Simulation summary

[B3LYP] SnGe3Se4 in R3, rhombohedral: computed direct band gap = 2.18 eV, computed Eg (with SOC) = 2.02 eV, density = 4.50 g cm⁻³, decomposition energy ΔEd (compound minus competing phases) = 32 meV/atom
[hybrid DFT (HSE06)] Al2TiO5 in C2/c, monoclinic: computed direct band gap = 4.41 eV
[hybrid DFT (HSE06)] Li3Zr3TiNi4In3Pb in Cm, monoclinic: computed direct band gap = 0.67 eV, density = 7.76 g cm⁻³, decomposition energy ΔEd (compound minus competing phases) = 45 meV/atom
[hybrid DFT (HSE06)] FeAlO2(OH)2 in Pmn21, orthorhombic: computed direct band gap = 3.33 eV